Calculated properties

Q: What does PBEsol on r²SCAN+rVV10 geometries give for (Nd, Al) co-substituted perovskite BaTiO3 (1 Nd on Ba sites and 1 Al on Ti sites per 8 formula units) (one quasi-random cell, stress-free, space group R3m, pseudocubic axes a ≤ b ≤ c) (remark: not checked against measurements)?
A: The avg. Ba Born effective charge (BEC, aa component) is 2.81 e, the avg. Ba Born effective charge (BEC, bb component) is 2.81 e, the mean Z*cc(Ba) is 2.81 e, the avg. Nd Born effective charge (BEC, aa component) is 4.17 e, the avg. Nd Born effective charge (BEC, bb component) is 4.17 e and the mean Z*cc(Nd) is 4.17 e.

Q: What does PBEsol on r²SCAN+rVV10 geometries give for (Zn, La) co-substituted perovskite BaZrO3 (1 Zn on Zr sites and 2 La on Ba sites per 8 formula units) (lowest arrangement found, stress-free, space group P1, pseudocubic axes a ≤ b ≤ c) (remark: not checked against measurements)?
A: The avg. Ba Born effective charge (BEC, aa component) is 2.73 e, the avg. Ba Born effective charge (BEC, bb component) is 2.78 e, the mean Z*cc(Ba) is 2.79 e, the avg. La Born effective charge (BEC, aa component) is 3.98 e, the avg. La Born effective charge (BEC, bb component) is 4.41 e and the mean Z*cc(La) is 4.17 e.

Task: estimate the PBEsol on r²SCAN+rVV10 geometries result for the Ruddlesden-Popper phase Ba4Hf3O10 ((001) film at -2% biaxial strain, space group Cmce, the ideal Ruddlesden-Popper cell's axes a ≤ b) (remark: not checked against measurements).
Answer: avg. Ba Born effective charge (BEC, aa component) 2.69 e, avg. Ba Born effective charge (BEC, bb component) 2.69 e, mean Z*cc(Ba) 2.86 e, avg. Hf Born effective charge (BEC, aa component) 5.90 e, avg. Hf Born effective charge (BEC, bb component) 5.90 e and mean Z*cc(Hf) 5.34 e